DFT results

Compound  Space group  Case  Theory  Remark  Result
Mg2GeSi2O8  C2/m  -  SevenNet-l3i5 (machine-learned potential)  -  bulk modulus 107 GPa
FeAs4  C2/m  (001) surface plane, 9.3 Å thick film  DFT-HSE06  -  work function 4.94 eV
Zr8C5N  Immm  -  PET-OMAD-S (machine-learned potential)  -  volume 14.4 Å³/atom
HgBi2  P-3m1  (10-10) surface plane, 11.7 Å thick film  DFT-PBEsol  -  calculated band gap 0.00 eV
CoPt2O6  -  (10-10) thin film, around 13 Å in thickness, indices relative to the ordered structure's axes, outermost O exchanged for Se  DFT-HSE06  -  work function 5.82 eV
Ca2SnBiO6  R3  -  DFT-r2SCAN  -  density of states within about 0.4 eV of the Fermi level 0.208 states/eV per atom
TiV2Mo  F-43m  -  TASK  -  density of states within about 0.4 eV of the Fermi level 1.520 states/eV per atom
BiIn3Sb2Te9  P1  neutral Bi-on-In antisite (site 3 of 3), 30-atom cell, from the pure elements  HSE06+D3(BJ)  doubtful: it includes the strain energy of another functional's geometry  formation energy 0.20 eV
YCo2Si2  I4/mmm  (100) surface, 11.5 Å film  DFT-HSE06  -  calculated band gap 0.00 eV
MgZn3S3Te  Pm  -  DFT-HSE06  -  calculated widest gap near the Fermi level 2.206 eV; calculated gap between filled and empty levels 2.206 eV
RuIrNi2Al4  R-3m  (11-20) surface plane, 4.1 Å thick film  DFT-HSE06  -  density of states within about 0.2 eV of the Fermi level 0.502 states/eV per atom
Sn2Ge5Se2Te5  Cm  neutral germanium vacancy defect (VGe) (site 1 of 5), 42-site supercell  DFT-r2SCAN  -  mean outward shift of the defect site's first shell of neighbours 0.069 Å; largest shift of a host atom 0.331 Å
Mn3Fe2Co2  R-3m  (0001) surface, 13.9 Å film  DFT-r2SCAN  -  calculated band gap 0.00 eV
Hf2Pt2ZnCd  P-1  -  PET-OMat-S (machine-learned potential)  -  energy of mixing from HfPtZn and HfPtCd in the Cmcm structure 11.60 meV/atom
Ti6ZnBi  Pm-3  -  r²SCAN+SOC  -  density of states within about 0.4 eV of the Fermi level 1.310 states/eV per atom
Sc2S3  Fddd  (001) surface, 16.4 Å film  DFT-HSE06  -  electron affinity 3.92 eV
Pd4AgSn  C2/m  (100) surface plane, 4.2 Å thick film  r²SCAN+D3(BJ)  -  work function 4.54 eV
Sc6Ir3RhCu2  Cm  -  DFT-PBEsol  -  formation energy -0.78 eV/atom
SiP  -  neutral phosphorus vacancy defect (VP) in a sheet, 64-site supercell  DFT-PBEsol  -  calculated widest gap near the Fermi level 0.359 eV; calculated gap between filled and empty levels 0.000 eV
Sr2NiGe2  C2/m  -  DFT-HSE06  -  density of states within about 0.4 eV of the Fermi level 0.475 states/eV per atom
SrPuO4  R-3m  -  PBEsol+SOC  -  magnetic moment 0.30 μB/atom
HfZrCoAs  -  (100) thin film, around 10 Å in thickness, indices relative to the ordered structure's axes, outermost As exchanged for P  HSEsol  doubtful  work function 4.15 eV
Mn2Fe5  P-1  (010) surface plane, 10.6 Å thick film  DFT-r2SCAN  -  work function 3.82 eV
MgScTiS4  Imma  Co substituting for Ti, 1 in 4  PET-OMat-S (machine-learned potential)  -  substitution energy 2.93 eV